Computed values

Crystal	Space group	Case	Theory	Remark	∫(ρ↑ − ρ↓) dV over the atom's Voronoi cell [electrons]
monoclinic HfO₂	P2₁/c	lutetium at the hafnium position (LuHf), charge +1, spin 1, about C1 symmetry, nucleus: Lu with 7 O at 2.15 to 2.35 Å, part of the defect, 2.35 Å from the atom with the most spin	r2SCAN on HSE06 geometries	a lower, rearranged state exists	0.020
4H-SiC	-	chlorine–nitrogen complex (ClC–NC), 4H polytype, charge +1, spin 1/2, on the hexagonal site of C and the hexagonal site of C, about C1 symmetry, nucleus: C with 4 Si at 1.83 to 1.90 Å, 1.83 Å from the atom with the most spin	r2SCAN on HSE06 geometries	-	0.029
m-ZrO₂	-	carbon–titanium complex (CO–TiZr), charge +1, spin 1/2, on the O site with 3 Zr at a mean 2.09 Å, about C1 symmetry, nucleus: Zr with 6 O at 2.04 to 2.28 Å and 1 C at 2.69 Å, 2.69 Å from the atom with the most spin	r2SCAN on HSE06 geometries	this charge is never the stable one	0.016
HfZrO₄	Pc	cobalt at the hafnium position (CoHf), polar orthorhombic phase, Hf and Zr in alternate (001) planes, charge -3, spin 1, about C1 symmetry, nucleus: Hf with 8 O at 2.03 to 2.88 Å, 4.7 Å from the atom with the most spin	HSE06	-	0.000